| crystal | space group | case | functional | remark | result | observed |
|---|---|---|---|---|---|---|
| Li2InCl3 | No. 115 | pressurized to 4 GPa | LDA | without LO-TO splitting | highest-frequency Γ mode without LO–TO splitting 517 cm^-1 | - |
| AuC2N3 | No. 63 | (001) in-plane biaxial strain of +1.2% | r2SCAN+rVV10 | - | total energy per atom referenced to zero strain 0.483 meV atom⁻¹; average of the two in-plane principal stresses (tension taken as positive) 0.464 GPa | - |
| GaAlB2As4 | No. 8 | - | TPSSh | - | computed VBM–CBM gap 1.18 eV | - |
| Ba2Er2O5 | No. 12 | +2.25% equibiaxial strain in (010), other strain components zero | r2SCANh | - | computed VBM–CBM gap 4.34 eV | - |
| HfCoZnIn | No. 44 | - | PBEsol | - | mean atomic volume 15.6 Å³/atom | - |
| Hf4GaC2Se | P-6m2 | - | PET-OMAD-S (machine-learned potential) | - | lowest q = 0 optical phonon frequency ν_opt (minus sign if imaginary) 63.15 cm^-1 | - |
| Sr2Sn2AsP | No. 6 | - | vdW-DF2 | - | N(E) within ~0.4 eV of EF 0.467 states/eV per atom | - |
| WO2 | No. 139 | - | r2SCAN+rVV10 | - | formation energy from the elements -1.59 eV atom⁻¹ | WO2 (monoclinic, P21/c): formation enthalpy -589.5 kJ/mol (298 K) |
| In3AlP2As2 | No. 156 | -1.5% [1-100] uniaxial strain | HSE06 | - | strain averaged over the two transverse directions 0.395 % | - |
| Na3VS3Se | No. 160 | at the lattice parameters of Ag3VS3Se | r2SCAN | - | computed minimum vertical band gap 2.168 eV | - |
| Ta6CN2 | No. 149 | - | PET-OMAD-S (machine-learned potential) | - | formation energy from the elements -0.96 eV atom⁻¹ | - |
| SrPdTe | No. 216 | at the lattice parameters of CaPdTe | rVV10 | - | lowest q = 0 optical phonon frequency ν_opt (minus sign if imaginary) 106.2 cm^-1 | - |
| Ba2InSi3 | No. 8 | - | PBEsol | without LO-TO splitting | highest-frequency Γ mode without LO–TO splitting 336 cm^-1 | - |
| ordered Sc0.5In0.5N | No. 47 | - | r2SCAN | - | computed minimum vertical band gap 1.728 eV | - |
| SiGe4C | No. 119 | pressurized to 3 GPa | r2SCAN | - | N(E) within ~0.2 eV of EF 0.034 states/eV per atom | - |
| MgZn3Se2Te2 | No. 156 | - | PET-MAD-S 1.6 (machine-learned potential) | - | lowest q = 0 optical phonon frequency ν_opt (minus sign if imaginary) 35.24 cm^-1; average lattice thermal conductivity at 300 K 8.874 W/m-K; lattice contribution to the thermal conductivity normal to the c axis at 300 K 9.659 W/m-K; κph ∥ c at 300 K 7.304 W/m-K; mean κ_lat of the monoisotopic crystal at T = 300 K 9.317 W/m-K | - |
| Sn3Ge4C | No. 156 | +2% [0001] uniaxial strain | HSE03 | - | total energy per atom referenced to zero strain 4.235 meV atom⁻¹; applied uniaxial stress (σ > 0 for tension) 2.781 GPa | - |
| K2PbHgCl6 | R3 | - | LDA | - | average electronic part of the relative permittivity 3.995; long-wavelength refractive index n∞ averaged over polarisation directions 1.999 | - |
| LaAuAl6 | P4/mmm | - | PBEsol | without LO-TO splitting | highest-frequency Γ mode without LO–TO splitting 427 cm^-1 | - |
| MnFe3Al6 | Amm2 | - | PET-OMat-S (machine-learned potential) | - | max. Γ phonon freq. (computed cell) 401.0 cm^-1; alloy formation enthalpy from the I4/mmm parent compounds Fe2Al3 and Mn2Al3 10.10 meV atom⁻¹ | - |
| Zn6TeS4Se | No. 8 | - | Stillinger-Weber (force field) | - | G_VRH 34.06 GPa; Young's modulus (Voigt–Reuss–Hill average) 89.78 GPa; Poisson's ratio (Voigt–Reuss–Hill average) 0.318; polycrystalline longitudinal elastic wave velocity vl 5.268 km s⁻¹; transverse sound velocity vt of the polycrystalline aggregate 2.721 km s⁻¹; Debye temperature (elastic) 324.3 K | - |
| BaCu4P2 | No. 166 | - | r2SCAN+SOC | - | mean atomic volume 16.6 Å³/atom | - |
| Sc2MoAl2Ga | No. 12 | - | PBEsol | without LO-TO splitting | highest-frequency Γ mode without LO–TO splitting 433 cm^-1 | - |
| KNaAu2Te2 | No. 164 | - | MACE-MPA-0 (machine-learned potential) | without LO-TO splitting | highest-frequency Γ mode without LO–TO splitting 135 cm^-1 | - |
| Zr2TiRh | No. 123 | - | SOGGA | - | N(E) within ~0.2 eV of EF 1.309 states/eV per atom; mean Fermi velocity ⟨vF⟩ 2.594 10⁵ m/s | - |
| Au6TaNbS8 | No. 115 | - | DD-r2SCANH | - | computed VBM–CBM gap 1.54 eV | - |
| CsScTe2 | C2/c | - | PBEsol | - | transverse sound velocity vt of the polycrystalline aggregate 1.095 km s⁻¹; Debye temperature (elastic) 103.7 K | - |
| zinc-blende BeS | No. 216 | +2% axial strain along [110] at fixed cross-section | LDA | - | computed minimum vertical band gap 5.326 eV | - |
| CdZn2Se2Te | No. 156 | - | r2SCAN | - | mean atomic volume 26.6 Å³/atom | - |
| YAgSe2 | Pmm2 | - | r2SCAN | - | mean atomic volume 23.8 Å³/atom | - |
| ScAgS2 | No. 156 | - | HSE06 | - | computed minimum vertical band gap 3.086 eV | - |
| Pt4Cd | No. 166 | - | r2SCAN | without LO-TO splitting | highest-frequency Γ mode without LO–TO splitting 184 cm^-1 | - |